Simulation summary

crystal; case; theory; remark; result
a-In-Ga-O (cation ratio In:Ga = 1:1); "O atom (bonded to 3 In and 1 Ga; 3.53 Å from the defect) at interstitial H (charge -1; as H on metal; nearest metals Ga at 1.5 Å, Ga at 2.6 Å, Ga at 2.9 Å, In at 2.9 Å and Ga at 3.0 Å)"; HSE06 on r²SCAN geometries; "such values missed their lab check; a learned potential made the glass; usually not the lowest form at this charge; includes a lasting rearrangement of the glass"; C_Q(¹⁷O) 4.05 MHz
a-Ga-Zn-O (cation ratio Ga:Zn = 1:2); "O atom (bonded to 1 Ga and 2 Zn; 2.76 Å from the defect) at an O vacancy (charge 0; the missing O was bonded to 1 Ga and 2 Zn; nearest metals Ga at 1.5 Å, Zn at 1.5 Å, Zn at 1.9 Å, Ga at 3.0 Å and Zn at 3.3 Å)"; r²SCAN; "such values missed their lab check; a learned potential made the glass; the sign means little, as η is near 1"; "C_Q(¹⁷O) 3.89 MHz; asymmetry η_Q of the quadrupole coupling tensor 0.91"
amorphous In-Ga-Zn-O (In:Ga:Zn = 1:3:6); "O atom (bonded to 1 Ga and 3 Zn; 3.50 Å from the defect) at an O vacancy (charge +2; the missing O was bonded to 4 Zn; nearest metals Zn at 2.4 Å, Zn at 2.8 Å, Zn at 3.0 Å, Zn at 3.1 Å and Ga at 3.6 Å)"; r²SCAN; "such values missed their lab check; a learned potential made the glass; includes a lasting rearrangement of the glass"; "C_Q(¹⁷O) -2.52 MHz; asymmetry η_Q of the quadrupole coupling tensor 0.31"
a-In-Zn-O (cation ratio In:Zn = 5:1); "O atom (bonded to 3 In; 3.01 Å from the defect) at an O vacancy with one H 3.7 Å away (charge -1; as H on metal; the missing O was bonded to 3 In; the metals nearest to the vacant site are In at 1.9 Å, In at 2.0 Å, In at 2.4 Å, In at 2.7 Å and Zn at 4.0 Å)"; r²SCAN; "such values missed their lab check; a learned potential made the glass; the structure isn't a minimum in HSE06; it may ionize in a larger cell; metals trap two of the electrons, and in HSE06 such forms are almost never as stable as charge +1"; "C_Q(¹⁷O) 4.29 MHz; asymmetry η_Q of the quadrupole coupling tensor 0.22"